Calculated properties

With ωB97X-D3(BJ), we obtain for the transition state of the gas-phase oxidative addition CoCp(CO) + NH3 → CoH(NH2)Cp(CO) (reaction path with spin multiplicity 1) a breaking nitrogen–hydrogen bond distance of 1.59 Å, an order of the breaking nitrogen-hydrogen bond from Mayer analysis of 0.28, a Co-N distance (forming bond) of 1.92 Å, a Mayer bond order of the forming Co-N bond of 0.76, a Co-H distance (forming bond) of 1.45 Å and a Mayer bond order of the forming Co-H bond of 0.64. With B2GP-PLYP-D3(BJ)//ωB97X-D3(BJ), we obtain for the gas-phase dissociative electron attachment e⁻ + NEtMe → NEt + CH3⁻ (parent molecule: ethylmethylaminyl radical) (remark: not checked against measurements) a thermochemical reaction threshold ΔE(0 K) of 3.09 eV. Calculations on gaseous CBr2I (name: dibromoiodomethyl radical) with CCSD(T)//ωB97X-D3(BJ) (remark: not checked against measurements) yield a VIE of 7.82 eV, an electron affinity (vertical) of 1.15 eV, an AEA of 2.42 eV and an anion vertical detachment energy of 3.22 eV. With RPBE//rev-vdW-DF2, we obtain for the surface reaction W(CH3)2_ads → W(CH2)(CH3)_ads + H_ads on single-crystal W(110) a transition-state energy relative to the adsorbed reactant of 0.44 eV. Calculations on an ordered monolayer of the sulfonic acid C4H10O3S (R-SO3H → RSO3* + ½ H2, R = butyl) on bare Co(0001) substrate (coverage 4.76 molecules nm⁻², 1 per surface cell) with optB88-vdW on rev-vdW-DF2 geometries (remark: not checked against measurements; uncertain by about 0.2 μB) yield a Δμ_spin of the ferromagnetic slab (coated − uncoated) of 0.0 μB per molecule. Calculations on W interstitial in a-Ru37Ta37N26 (optimized from starting points in the largest free-volume pockets, avg. over sites) with r²SCAN (remark: a learned potential made the glass) yield an electrons lost by W at the lowest-barrier hop's transition state (Bader analysis) of 1.02 e, a Bader volume of W at the transition state of the easiest hop of 15.0 Å³, a m_W at the transition state (TS) of the lowest-barrier hop of 0.0 μ_B and a distance from W to its nearest atom at the easiest hop's saddle of 2.09 Å. Calculations on Pt in place of one Mo atom 2.1 Å below the Mo(110) surface with rev-vdW-DF2 (remark: this method missed its lab check on pure metals) yield a formation energy of substitutional Pt on the Mo site (referenced to the elemental solids) of 0.36 eV and a ΔE_seg (this site minus the equivalent site at 4.4 Å depth) of 0.02 eV. With r²SCAN-D4//ωB97X-D3(BJ), we obtain for gaseous SiMe(CF3) (name: methyl(trifluoromethyl)silicon) (remark: this method's mean absolute error is over its lab check's limit) an AEA of 1.58 eV. With PBEsol, we obtain for phosphorus at the coincidence-lattice interface of rhodium (111) with the oxygen-terminated (0001) face of α-quartz SiO2 (areal solute density 1/0.81 nm⁻², commensurate 13:4 surface cells, θ = 13.9°, ε(SiO2) = -1.5%, -1.5%) (remark: not checked against measurements; an idealized interface, with no sites tried inside the SiO2; a lower, rearranged form isn't counted) a ΔE_seg for the most stable segregation site, bulk Rh substitutional reference (negative = attractive) of -1.10 eV. With optB88-vdW//rev-vdW-DF2, we obtain for CHCHCHCHCH* + O* → CHCHCCHCH* + OH* on Ni(111) (remark: not checked against measurements) a reaction energy E_rxn, non-interacting separate adsorbates of -0.01 eV. With r²SCAN with HSE06 band edges, we obtain for Pt_i in quartz (O2Si) (P3221) (remark: a lower state may be missing; spin-orbit coupling matters here, and is left out; less sure for a partly filled d or f shell; the host's gap may be too narrow) a (0/1+) level relative to the valence band maximum of 3.46 eV, a (0/1+) level's depth below the conduction band minimum of 4.34 eV, a (2−/0) level relative to the valence band maximum of 6.16 eV and a (2−/0) level's depth below the conduction band minimum of 1.64 eV. With rev-vdW-DF2 with HSE06 band edges, we obtain for Zn_i in rutile O2Sn (using elemental reference phases for the atomic chemical potentials) (remark: a lower state may be missing; not checked against measurements) a formation energy (EF = Eg/2) of -0.94 eV and a favoured charge state with the Fermi energy at the middle of the band gap of 2 e. Calculations on the gas-phase reaction Al(CH3CH(CH2)CH3)2I → Al(CH3CH(CH2)CH3)(CH3)I + CH3CHCH2 with RPBE//PBE0-D3(BJ) (remark: the same calculation in ωB97M-V missed its lab check on main-group barriers) yield an activation enthalpy ΔH‡ at 298 K, one step of 135.8 kJ mol⁻¹. With r²SCAN ΔSCF on r²SCAN+rVV10 geometries, we obtain for a Cl atom (bonded to Al, and to Zn of the surface) of intact adsorbed AlCl3 on clean amorphous InGaZnO4 surface (0.86 nm⁻² coverage) (remark: not checked against measurements; one small patch, and a learned potential made the glass) a ΔBE(Cl 2p3/2) vs. Cl bonded to Al in AlCl3(g) of -1.85 eV, an initial-state Cl 2p3/2 chemical shift referenced to Al-bonded Cl in the free AlCl3 molecule of -0.23 eV and a final-state contribution to the Cl 2p3/2 core-level shift relative to Cl bonded to Al in gas-phase AlCl3 of -1.62 eV. With rev-vdW-DF2, we obtain for Ir(cyclo[CCH2CH2CHCHCH2CH2CH])(EtCp) adsorbed on Si-terminated IrSi(011) (axes b < a < c) (remark: this method missed its lab check) a formation energy relative to Ir(s), CH4(g) and H2(g) of 13.62 eV. With rev-vdW-DF2, we obtain for cyclo[C(C(C)(CH3))CHCHC(CH)CHCH] adsorbed on Ru(10-11) (remark: this method missed its lab check) a formation energy relative to CH4(g) and H2(g) of 7.28 eV. With dielectric-dependent range-separated hybrid r²SCAN, we obtain for Al interstitial inside the layer of free-standing monolayer 2H-WSe2 a preferred charge state when the Fermi level lies at the middle of the band gap of 0.00 e, a highest accessible stable charge state q of 1 e and a smallest stable q (signed) of -1 e. Calculations on interstitial Ru in α-Al2O3 (R-3c) (net spin 1 μB at charge +3 and 0 μB at charge +2, in a metastable form at charge +3) with HSE06 (remark: such values missed their lab check) yield a Franck–Condon shift dFC in charge state +3, from the geometry of charge state +2 of 1.09 eV, a Huang–Rhys factor in charge state +3, starting from the geometry of charge state +2 of 12, a ħω_eff, charge state q = +3, along the +3/+2 configuration coordinate of 79 meV, a Franck–Condon shift dFC in charge state +2, from the geometry of charge state +3 of 1.11 eV, a Huang–Rhys factor in charge state +2, starting from the geometry of charge state +3 of 13 and a ħω_eff, charge state q = +2, along the +3/+2 configuration coordinate of 80 meV. With r²SCAN, we obtain for an interstitially incorporated O2 molecule in amorphous indium-zinc oxide (In:Zn molar ratio of 1:2) (charge -2, as a peroxide ion, with O bonded to Zn at 1.94 Å, Zn at 1.98 Å, and O bonded to Zn at 2.10 Å, Zn at 2.19 Å, Zn at 2.24 Å) (remark: a learned potential made the glass; in a larger cell the conduction band may take its electrons) a distance between the two bonded oxygen atoms of 1.501 Å, a highest local vibrational mode frequency of the defect (harmonic, frozen host) of 837 1/cm and an average Bader charge of those O atoms of -0.71 e. With r²SCAN, we obtain for a Ga atom (bonded to 5 O; 3.02 Å from the defect) at interstitial H (charge +1; as a hydroxyl; nearest metals In at 2.5 Å, Ga at 2.7 Å, In at 2.7 Å, In at 2.9 Å and Ga at 2.9 Å) in amorphous In-Ga-Zn oxide (In:Ga:Zn = 2:1:2) (remark: not checked against measurements; a learned potential made the glass; without the cell's charged background, about 0.2 eV higher per unit of positive charge; with the core hole its sign may differ) a Ga 1s BE shift (initial state only) vs. mean Ga BE of the defect-free film of 0.01 eV and a ΔEB(Ga 1s, initial state) with respect to the same site in the defect-free cell of 0.09 eV. With PBE0-D3(BJ)//ωB97X-D3(BJ), we obtain for O⁺ fragment ion production via e⁻ + Zr(O)H2 → ZrH2 + O⁺ + 2e⁻ in the gas phase (remark: not checked against measurements) a thermochemical reaction threshold ΔE(0 K) of 21.50 eV. Calculations on the prismatic stacking fault on (11-20) in AlN (P63mc) (with a shift of 1/2[1-101]) with r²SCAN yield an excess volume per unit fault area, ΔV/A of 0.19 Å. With optB88-vdW//r²SCAN+rVV10, we obtain for an inhibitor layer of benzenethiol (bound by PhSH + OH* → C6H5S* + H2O) on amorphous HfO2 film surface with an areal OH density of 6.7/nm² (slab cell with a surface area of 1.19 nm²) (remark: r2SCAN+rVV10 missed its lab check on layers' densities and losses; one patch of a glass that a learned potential made; the full layer is unfavourable at 200 °C and 100 Pa) a reaction energy per added molecule from 3.3 to 4.2 per nm² of 0.25 eV and a reaction energy per added molecule from 4.2 to 5 per nm² of 1.32 eV. With harmonic transition-state theory on r²SCAN+rVV10//rev-vdW-DF2, we obtain for IrCl3* + Al* → IrCl2* + AlCl* on Ir(111) (remark: the same calculation in rev-vdW-DF2 missed its lab check on barriers; a bond is so stretched that an adsorbate may be little more than its pieces) a log10 of the reverse rate coefficient in s⁻¹ per surface site at 300 °C, for unit coverages of the reacting species of -0.2.